Computed values

PBEsol predicts that RbSrCO3F (P-6m2) (+2% biaxial strain in the (10-10) plane, other dimensions held) (remark: without LO-TO splitting) has a highest optical phonon frequency at Γ of 1428 cm⁻¹.
Experimentally, CdS (phase not stated) at ambient pressure has a band gap of 2.42 eV (direct, bulk). WC predicts that CdS (P6₃mc, no. 186) (pressure: 10 GPa) has a computed bandgap energy of 1.5 eV.
r2SCAN gives CaO2 (C2/c) a V/N of 12 Å³ per atom.
TPSS gives TaInS2 (P-6m2) a mean density of states in a window of roughly ±0.2 eV centred on EF of 0.347 states/eV per atom and a Fermi-surface average of vF of 5.166 10⁵ m/s.
LDA predicts that RbTlS (R3m, no. 160) has a formation enthalpy of -0.8 eV/atom.
LDA predicts that SiSe₂ (Ibam, no. 72) (pressure: 6 GPa) has a lowest zone-center optical phonon frequency (negative if imaginary) of 90.59 cm⁻¹.
PET-OMAD-S (machine-learned potential) predicts that AlGa₁₁ (Cm, no. 8) has a Debye temperature ΘD from the average sound velocity of 248.1 K.
BEEF-vdW predicts that YAl₂ (P6₃/mmc, no. 194) (remark: doubtful: the average over energy may be far from the value at the Fermi level itself, and can even change the other way) has a mean density of states in a window of roughly ±0.4 eV centred on EF of 0.572 states/eV per atom.
PBEsol+SOC gives CuGeF₆ (P-1, no. 2) (-1.5% (001) biaxial strain) a largest local spin magnetic moment μ_spin of 0.743 μ_B and a maximum absolute site-resolved orbital moment m_orb of 0.096 μ_B.
r2SCAN predicts that Mg₂YNi₂ (I4/mmm, no. 139) has a mean density of states in a window of roughly ±0.2 eV centred on EF of 0.611 states/eV per atom.
HSE06 predicts that Cs₂VI₃F (Immm, no. 71) has a V/N of 38 Å³ per atom.
PBEsol predicts that Al2S2Se (Imm2) has a V/N of 22 Å³ per atom.
PET-OMAD-S (machine-learned potential) predicts that InAlTe₃ (R32, no. 155) has a lowest zone-center optical phonon frequency (negative if imaginary) of 38.35 cm⁻¹.
PBEsol gives CoAu (P4/nmm, no. 129) a formation enthalpy of 0.1 eV/atom.
PBEsol gives Ga₄AlN₅ (R3m, no. 160) an electron effective mass of 0.18 m₀.
r2SCAN+rVV10 predicts that Sc₂As (P4/nmm, no. 129) has a mean density of states in a window of roughly ±0.2 eV centred on EF of 0.747 states/eV per atom.